formula	space group	system	theory	remark	hole mass (harmonic mean over directions) [m_e]
α-Ge3N4	-	+3.6% uniaxial strain along [0001]	LDA	-	1.563
Cd4Hg2SSe5	P3m1, trigonal	-	mBJ	-	0.359
KMgYN2 (potassium magnesium yttrium nitride)	P-4m2, tetragonal	at 3 GPa	revPBE+SOC	doubtful	2.782
SnSiC2	P-4m2, tetragonal	-	r2SCAN+rVV10	-	0.364